{"compound": "ordered Cd0.75Hg0.25Te", "space_group": "Amm2, No. 38", "method": "SCAN+rVV10", "CdTe–HgTe mixing energy (P42/mnm endmembers as reference) [meV atom⁻¹]": 4.647}
{"compound": "ordered Cd0.25Hg0.75Te", "space_group": "Amm2, No. 38", "method": "LDA (VWN)", "remark": "doubtful: it includes the strain energy of another functional's geometry", "CdTe–HgTe mixing energy (P42/mnm endmembers as reference) [meV atom⁻¹]": 3.120}